Computed values

Q: What does r2SCAN meta-GGA give for trigonal TlGd(SeO4)2 in P-3m1?
A: The ab-plane hole mass is 14 m_0 and the hole effective mass along c is 9.8 m_0.

Task: estimate the r2SCAN+rVV10 result for orthorhombic GaPoBr in Pnnm.
Answer: hole effective mass along c 0.17 m_0, m*_h,a 0.75 m_0 and b-axis hole mass m_h,b 2.1 m_0

Q: What does r2SCAN+rVV10 give for orthorhombic C6H5IO in P2_12_12_1?
A: The m*_h,a is 2.6 m_0, the hole effective mass along c is 3.1 m_0 and the b-axis hole mass m_h,b is 39 m_0.

Task: estimate the r2SCAN+rVV10 result for triclinic C6H8Li2O10S2 in P-1.
Answer: m_h* (3° from c) 4.9 m_0 and effective mass of holes in a direction inclined at 14° to [1−10] 22 m_0

Q: What does r2SCAN meta-GGA give for CuPdTeO6 in C2/c?
A: The hole effective mass at 3° from the c* axis is 2.7 m_0, the b-axis hole mass m_h,b is 3.1 m_0 and the m_h* (3° from a) is 5.8 m_0.

Q: What does r2SCAN+rVV10 give for AlNbBr8 in Cmcm?
A: The hole effective mass along c is 1.6 m_0, the m*_h,a is 2.5 m_0 and the b-axis hole mass m_h,b is 4.4 m_0.

Task: estimate the r2SCAN+rVV10 result for orthorhombic Ba2FeS3 in Pnma.
Answer: hole effective mass along c 3.3 m_0, b-axis hole mass m_h,b 4.1 m_0 and m*_h,a 8.0 m_0

Q: What does r2SCAN meta-GGA give for hexagonal CaP in P-62m?
A: The ab-plane hole mass is 0.68 m_0 and the hole effective mass along c is 0.39 m_0.